Computed values

An Al atom occupying a Pt lattice site (Al_Pt) in YPt2B [P3212] (1/18 substitution) was studied in AM05 (remark: doubtful: it includes the strain energy of another functional's geometry), where its substitution energy E_sub equals 2.2 eV.
Li2PdBr6 [P-31m] was studied in SevenNet-l3i5+D3(BJ) (machine-learned potential), where its formation energy from the elements equals -1.0 eV atom⁻¹.
A neutral interstitial H atom (H_i) in NiAgCu2 [I4/mmm] (cell size N_atoms = 32) was studied in rev-vdW-DF2, where its DOS within ~0.4 eV of EF equals 0.550 states/eV per atom.
Within r2SCAN+D3(BJ), NbF4 [I4/mmm] (remark: doubtful: the average over energy may be far from the value at the Fermi level itself, and can even change the other way) is found to have a DOS within ~0.2 eV of EF of 0.423 states/eV per atom.
Y3FeAl3Sn2(10-10) [P-62m] (12.4 Å slab) was studied in DFT-HSE06, where its calculated Eg equals 0.0 eV.
BaLa2Pt(11-20) [R-3m] (10.6 Å slab) was studied in DFT-r2SCAN, where its calculated Eg equals 0.0 eV.
Within DFT-r2SCAN, Ru substituting for Co in TaCoGe [F-43m] (1 in 8) is found to have a unit-cell parameter a of 5.705 Å, a doped-site bond distance d_avg, averaged over the 8 nearest neighbours of 2.530 Å and a relative change in volume per atom of 2.203 %.
A Pd atom occupying a Ni lattice site (Pd_Ni) in Hf2ZrNi [P4/mmm] (1/8 substitution) was studied in HSEsol, where its DOS within ~0.4 eV of EF equals 0.721 states/eV per atom.
Within DFT-PBEsol, In2ZrTiF10 [Cm] is found to have a formation energy from the elements of -3.0 eV atom⁻¹.
A Cr atom occupying a Ti lattice site (Cr_Ti) (site 1 of 2) in hexagonal BaTiO3 [P63/mmc] (1/6 substitution) was studied in DFT-HSE06 (remark: doubtful), where its calculated largest spacing between adjacent energy levels near the Fermi level equals 1.618 eV. Measurements on BaTiO3 (perovskite) find a band gap of 3.2 eV (approximate, undoped).
An Al atom occupying a Zn lattice site (Al_Zn) in Sr2ZnNSb [P21/m] (1/8 substitution) was studied in DFT-r2SCAN (remark: doubtful: the cell's symmetry or starting geometry may have kept it from a lower structure), where its substitution energy E_sub equals 0.2 eV.
A neutral Nb vacancy (next to 3 Al, 3 Co, 9 Fe and 1 Nb) in Nb3Fe7CoAl [P3m1] (36-atom cell, from the pure elements) was studied in DFT-r2SCAN (remark: not the ground state), where its ΔEf equals 3.4 eV.
Within SevenNet-0 (machine-learned potential), Zr3MoZn2 [Cmmm] is found to have a formation energy from the elements of -0.2 eV atom⁻¹.
SiGe7 [Cm] was studied in DFT-r2SCAN, where its ΔH_mix from the P63/mmc end members Si and Ge equals 5.688 meV atom⁻¹.
Within HISS, the (100) surface of SrMgZn2F8 [Cmmm] (10.1 Å film) is found to have a calculated Eg of 7.1 eV.
Ba2IrNiZn6(11-20) [R-3m] (6.6 Å slab) was studied in DFT (LDA), where its DOS within ~0.2 eV of EF equals 0.492 states/eV per atom.
Within SCAN+rVV10, a Bi atom occupying a S lattice site (Bi_S) (site 2 of 2) in 4H-ZnS (1/16 substitution) (remark: doubtful) is found to have a total spin magnetic moment of the cell of 0.042 Bohr magnetons and a maximum atom-resolved spin moment of 0.011 Bohr magnetons.
Within PET-OMAD-S (machine-learned potential), La5Ga2 [C2/c] (remark: without LO-TO splitting) is found to have an ω_max(Γ) of 142 cm^-1.
A Fe atom occupying an As lattice site (Fe_As) (8-fold site) in NbAs2 [C2/m] (1/24 substitution) was studied in TM (remark: doubtful: it includes the strain energy of another functional's geometry), where its substitution energy E_sub equals 2.9 eV.
KNaAuAsO4 [I-4] was studied in TASK, where its conduction-band effective mass equals 0.55 m_0.
Within DFT-HSE06, WMoSiGe3(010) [Cm] (8.2 Å slab) is found to have a calculated Eg of 0.0 eV.
NiAg2Al4 [I4mm] was studied in PET-OMat-S (machine-learned potential) (remark: doubtful: the cell is unstable against strain in DFT), where its elastic constant C11 equals 135.9 GPa, its elastic constant C12 equals 84.26 GPa, its elastic constant C13 equals 80.13 GPa, its elastic constant C33 equals 120.5 GPa and its elastic constant C44 equals -117.2 GPa.
Within MS-B86bl, Mg3Ga13 [Amm2] (remark: doubtful) is found to have a DOS within ~0.4 eV of EF of 0.400 states/eV per atom.
Within DFT (LDA), the (100) surface of Be2HgZn3S6 [C2] (11.1 Å film) is found to have a VBM depth below vacuum of 6.2 eV.
Within MACE-MPA-0 (machine-learned potential), a neutral Hf vacancy in HfZr3Sb2P2 [P3m1] (32-atom cell, from the pure elements) is found to have a ΔEf of 2.7 eV.
Within DFT-PBEsol, the (010) surface of Bi2S2Se [Immm] (5.5 Å film) is found to have a VBM depth below vacuum of 5.4 eV.
Within DFT-HSE06, a (11-20) slab of AlB2 (around 8 angstroms thick, outermost aluminum swapped out for zirconium) is found to have a calculated Eg of 0.0 eV.
Within DFT-HSE06, antiperovskite Ca3SnO [Pm-3m] is found to have a calculated largest spacing between adjacent energy levels near the Fermi level of 0.437 eV and a calculated HOMO-LUMO gap of 0.437 eV.
Sr2Pd3ZnAl4 [P-4m2] was studied in DFT-HSE06, where its calculated Eg equals 0.0 eV.
Within DFT-PBEsol, IrCo2Ni [P-6m2] is found to have a magnetic moment per atom of 1.1 μ_B/atom.
Within PET-OMat-S (machine-learned potential), MnPt2Sn4 [R-3m] is found to have a compression modulus of 79 GPa.
Within DFT-PBEsol, Sc6RuP2(10-10) [P-62m] (18.5 Å slab) is found to have a DOS within ~0.2 eV of EF of 1.052 states/eV per atom.